DFT results

Calculations on the transition state in the aqueous cleavage of the Si-Si bond of Si(SiH3)F2-SiH3 (a cluster model of silicon) by water (no further explicit waters, etchant at 1 mol/L, direct path with no adduct; at this point: Si-O forms, Si-Si breaks and H transfer) with B3LYP-D4/C-PCM yield a silicon–silicon separation along the bond to the leaving group of 3.141 Å, an imaginary-mode frequency νi (magnitude) of 441 1/cm, an incipient Si–O bond length of 1.752 Å and an angle θ between the incipient bond and the bond to the leaving group (LG) of 72 degrees.

Calculations on the first saddle point for oxidation of the Si-Si bond of SiH2(SiH3)-SiH3, a cluster model of silicon, by H2O2 in water (1 further explicit water, etchant at 1 mol/L, multistep oxidation; at this point: Si-O forms) with B3LYP-D4/C-PCM yield a silicon–silicon separation along the bond to the leaving group of 2.344 Å and an imaginary-mode frequency νi (magnitude) of 36 1/cm.

Calculations on the earliest first-order saddle point in the aqueous HF cleavage of the Si-Si linkage of Si(SiH3)(OH)2-SiH3, a cluster representing silicon (4 further explicit waters, etchant at 1 mol/L, associative path; at this point: Si-F forms) with B3LYP-D4/C-PCM yield a silicon–silicon separation along the bond to the leaving group of 2.340 Å, an imaginary-mode frequency νi (magnitude) of 59 1/cm, an incipient Si–F bond length of 2.408 Å and an angle θ between the incipient bond and the bond to the leaving group (LG) of 75 degrees.

With B3LYP-D4/C-PCM, we obtain for the second transition state of OH⁻-induced Si-Si bond cleavage in the Si cluster model Si(SiH3)2(OH)-SiH3 in aqueous solution (2 further explicit waters, etchant at 1 mol/L, associative path; at this point: Si-Si breaks) a silicon–silicon separation along the bond to the leaving group of 2.812 Å and an imaginary-mode frequency νi (magnitude) of 40 1/cm.

Calculations on the third transition state in the aqueous cleavage of the Si-Si bond of SiF3-SiF3 (a cluster model of silicon) by F⁻ (3 further explicit waters, etchant at 1 mol/L, associative path; at this point: Si-Si breaks) with B3LYP-D4/C-PCM yield a silicon–silicon separation along the bond to the leaving group of 3.668 Å and an imaginary-mode frequency νi (magnitude) of 48 1/cm.

Calculations on the third transition state in the aqueous cleavage of the Si-Si bond of SiH2F-SiH3 (a cluster model of silicon) by HF2⁻ with NH4⁺ (3 further explicit waters, etchant at 1 mol/L, its parts already together, associative path; at this point: Si-O forms and 3 H transfers) with B3LYP-D4/C-PCM yield a silicon–silicon separation along the bond to the leaving group of 4.079 Å, an imaginary-mode frequency νi (magnitude) of 489 1/cm, an incipient Si–O bond length of 2.505 Å and an angle θ between the incipient bond and the bond to the leaving group (LG) of 102 degrees.

With B3LYP-D4/C-PCM, we obtain for the second intermediate in the aqueous cleavage of the Si-Si bond of SiH(OSiH3)(SiH3)-SiH3 (a cluster model of silicon's native oxide) by F⁻ with NH4⁺ (3 further explicit waters, etchant at 1 mol/L, its parts already together, associative path; at this point: with the bond broken and a new group on the center) a silicon–silicon separation along the bond to the leaving group of 3.096 Å, a Si-F bond length (entering group) of 1.667 Å and an angle θ between the newly formed bond and the bond to the leaving group (LG) of 164 degrees.

With B3LYP-D4/C-PCM, we obtain for the transition state in the aqueous cleavage of the Si-Si bond of Si(SiH3)(OH)2-SiH3 (a cluster model of silicon) by water (no further explicit waters, etchant at 1 mol/L, direct path with no adduct; at this point: Si-O forms, Si-Si breaks and H transfer) a silicon–silicon separation along the bond to the leaving group of 3.144 Å, an imaginary-mode frequency νi (magnitude) of 214 1/cm, an incipient Si–O bond length of 1.814 Å and an angle θ between the incipient bond and the bond to the leaving group (LG) of 75 degrees.

With B3LYP-D4/C-PCM, we obtain for the second intermediate in the aqueous cleavage of the Si-Si bond of SiF2-Si on an edge of a ten-atom cage cut from silicon and capped with H, as on a (100) face (a cluster model of silicon) by acid hydrolysis with H3O⁺ (3 further explicit waters, etchant at 1 mol/L, associative path; at this point: adduct) a silicon–silicon separation along the bond to the leaving group of 2.357 Å, a Si-O bond length (entering group) of 1.723 Å and an angle θ between the newly formed bond and the bond to the leaving group (LG) of 122 degrees.

Calculations on the first saddle point on the aqueous pathway for Si-Si bond cleavage in SiH(SiH3)2-SiH3 (Si cluster model) by F⁻ (no further explicit waters, etchant at 1 mol/L, associative path; at this point: Si-F forms) with B3LYP-D4/C-PCM yield a silicon–silicon separation along the bond to the leaving group of 2.328 Å, an imaginary-mode frequency νi (magnitude) of 82 1/cm, an incipient Si–F bond length of 2.276 Å and an angle θ between the incipient bond and the bond to the leaving group (LG) of 74 degrees.

With B3LYP-D4/C-PCM, we obtain for the first intermediate in the aqueous cleavage of the Si-Si bond of SiH3-SiH3 (a cluster model of silicon) by OH⁻ (4 further explicit waters, etchant at 1 mol/L, associative path; at this point: adduct) a silicon–silicon separation along the bond to the leaving group of 2.353 Å, a Si-O bond length (entering group) of 1.920 Å and an angle θ between the newly formed bond and the bond to the leaving group (LG) of 95 degrees.

Calculations on the third intermediate in the aqueous cleavage of the Si-Si bond of Si(SiH3)F2-SiH3 (a cluster model of silicon) by HF2⁻ (6 further explicit waters, etchant at 1 mol/L, associative path; at this point: with the bond broken and a new group on the center) with B3LYP-D4/C-PCM yield a silicon–silicon separation along the bond to the leaving group of 4.425 Å.

Calculations on the first transition state in the aqueous oxidation of the Si-Si bond of SiH3-SiH3 (a cluster model of silicon) by H2O2 (4 further explicit waters, etchant at 1 mol/L, multistep oxidation; at this point: Si-O forms and 2 H transfers) with B3LYP-D4/C-PCM yield a silicon–silicon separation along the bond to the leaving group of 2.354 Å and an imaginary-mode frequency νi (magnitude) of 658 1/cm.

With B3LYP-D4/C-PCM, we obtain for the second intermediate in the aqueous cleavage of the Si-Si bond of SiH-Si at a corner of a ten-atom cage cut from silicon and capped with H, as on a (111) face (a cluster model of silicon) by OH⁻ (3 further explicit waters, etchant at 1 mol/L, associative path; at this point: with the bond broken and a new group on the center) a silicon–silicon separation along the bond to the leaving group of 2.933 Å, a Si-O bond length (entering group) of 1.739 Å and an angle θ between the newly formed bond and the bond to the leaving group (LG) of 173 degrees.

Calculations on the third intermediate in the aqueous cleavage of the Si-Si bond of Si(SiH3)2F-SiH3 (a cluster model of silicon) by NH2O⁻ (3 further explicit waters, etchant at 1 mol/L, associative path; at this point: with the bond broken and a new group on the center) with B3LYP-D4/C-PCM yield a silicon–silicon separation along the bond to the leaving group of 4.589 Å.

Calculations on the third transition state in the aqueous cleavage of the Si-Si bond of SiH2F-SiH3 (a cluster model of silicon) by NH2O⁻ (3 further explicit waters, etchant at 1 mol/L, associative path; at this point: Si-Si breaks) with B3LYP-D4/C-PCM yield a silicon–silicon separation along the bond to the leaving group of 2.988 Å and an imaginary-mode frequency νi (magnitude) of 132 1/cm.

Calculations on the second intermediate in the aqueous oxidation of the Si-Si bond of SiH2(SiH3)-SiH3 (a cluster model of silicon) by HO2⁻ (no further explicit waters, etchant at 1 mol/L, multistep oxidation; at this point: adduct) with B3LYP-D4/C-PCM yield a silicon–silicon separation along the bond to the leaving group of 2.347 Å, a Si-O bond length (entering group) of 1.881 Å and an angle θ between the newly formed bond and the bond to the leaving group (LG) of 96 degrees.

Calculations on the third transition state in the aqueous cleavage of the Si-Si bond of SiH2(NH2)-SiH3 (a cluster model of silicon-rich nitride) by water (3 further explicit waters, in pure water, associative path; at this point: H transfer) with B3LYP-D4/C-PCM yield a silicon–silicon separation along the bond to the leaving group of 4.085 Å and an imaginary-mode frequency νi (magnitude) of 921 1/cm.

Calculations on the second transition state in the aqueous oxidation of the Si-Si bond of Si(SiH3)3-SiH3 (a cluster model of silicon) by H2O2 with HF (3 further explicit waters, etchant at 1 mol/L, its parts already together, multistep oxidation; at this point: Si-Si breaks) with B3LYP-D4/C-PCM yield a silicon–silicon separation along the bond to the leaving group of 4.057 Å and an imaginary-mode frequency νi (magnitude) of 46 1/cm.

Calculations on the second intermediate in the aqueous oxidation of the Si-Si bond of Si(OH)2-Si on an edge of a ten-atom cage cut from silicon and capped with H, as on a (100) face (a cluster model of silicon) by H2O2 with F⁻ (3 further explicit waters, etchant at 1 mol/L, its parts already together, multistep oxidation; at this point: with the bond broken and a new group on the center) with B3LYP-D4/C-PCM yield a silicon–silicon separation along the bond to the leaving group of 4.310 Å, a Si-F bond length (entering group) of 1.626 Å and an angle θ between the newly formed bond and the bond to the leaving group (LG) of 136 degrees.

With B3LYP-D4/C-PCM, we obtain for the second transition state in the aqueous cleavage of the Si-Si bond of Si(OH)3-SiH2BH3⁻ (a cluster model of boron-doped silicon) by OH⁻ (3 further explicit waters, etchant at 1 mol/L, associative path; at this point: Si-Si breaks and H transfer) (remark: continuum solvation is poor at so high a charge) a silicon–silicon separation along the bond to the leaving group of 3.071 Å and an imaginary-mode frequency νi (magnitude) of 189 1/cm.

With B3LYP-D4/C-PCM, we obtain for the first transition state in the aqueous cleavage of the Si-Si bond of Si(OH)2-Si on an edge of a ten-atom cage cut from silicon and capped with H, as on a (100) face (a cluster model of silicon) by water (helped by NH3) (3 further explicit waters, etchant at 1 mol/L, associative path; at this point: Si-O forms and H transfer) a silicon–silicon separation along the bond to the leaving group of 2.380 Å, an imaginary-mode frequency νi (magnitude) of 707 1/cm, an incipient Si–O bond length of 1.904 Å and an angle θ between the incipient bond and the bond to the leaving group (LG) of 89 degrees.

With B3LYP-D4/C-PCM, we obtain for the third transition state in the aqueous cleavage of the Si-Si bond of Si(OH)3-SiH(SiH3)2 (a cluster model of silicon) by water (3 further explicit waters, in pure water, associative path; at this point: H transfer) a silicon–silicon separation along the bond to the leaving group of 4.606 Å and an imaginary-mode frequency νi (magnitude) of 753 1/cm.

With B3LYP-D4/C-PCM, we obtain for the second transition state in the aqueous cleavage of the Si-Si bond of Si(SiH3)(OH)2-SiH3 (a cluster model of silicon) by water (2 further explicit waters, in pure water, direct path with no adduct; at this point: H transfer) a silicon–silicon separation along the bond to the leaving group of 4.064 Å and an imaginary-mode frequency νi (magnitude) of 942 1/cm.